compound	symmetry	functional	result
Ag2AlSbSe4	P1	hybrid DFT (HSE06)	calculated band-gap energy 1.37 eV
YAm₂TaO₆	P2₁/c	DFT (r2SCAN)	calculated Eg^dir 0.74 eV; calculated fundamental gap including spin–orbit effects 0.24 eV